DFT results

r²SCAN+rVV10 gives the reaction Y-O-H* + LaCp3 → Y-O-La(C5H5)2* + CpH (next cycle's ligand exchange; following O-H* + YCp3 → O-Y(C5H5)2* + CpH and then O-Y(C5H5)2* + H2O → O-Y(C5H5)(OH)* + CpH and then O-Y(C5H5)(OH)* + H2O → O-Y(OH)2* + CpH; the grafted Y is bonded to three O and one OH of the surface) on α-cristobalite SiO2(101) with 4.9 single silanols per nm² (1.63 nm² cell) (remark: not checked against measurements; a surface group had already gained or lost an atom, unlike in the equation; the starting fragment isn't quite the equation's) an adsorption energy before reaction (negative if bound) of -1.98 eV, a reaction energy (from the separated reactants to the separated products) of -0.24 eV, a reaction energy (from the separated reactants to the separated products, at the best site found) of -0.73 eV, a reaction energy (from the separated reactants to the adsorbed products, before desorption) of -1.02 eV and a desorption energy of the gaseous product of 0.78 eV.
rev-vdW-DF2//r²SCAN+rVV10 gives the reaction H2S(g) → SH* + H* (dissociative adsorption) at neighbouring atoms of two dimers in one row (bare Si and bare Si) on H-terminated Si(001)-(2×1) except at the reaction site (surface cell area 2.36 nm²) (remark: not checked against measurements) an adsorption energy before reaction (negative if bound) of -0.24 eV and a reaction energy (from the separated reactants to the product) of -2.80 eV.
r²SCAN+rVV10 predicts that the reaction GeH3CH3(g) → GeH2CH3* + H* (dissociative adsorption) at the two atoms of one dimer (bare Ge and bare Ge) on bare germanium (001) wafer surface, 2×1 reconstructed (surface cell area 2.56 nm²) (remark: not checked against measurements) has an adsorption energy before reaction (negative if bound) of -0.57 eV and a reaction energy (from the separated reactants to the product) of -1.76 eV.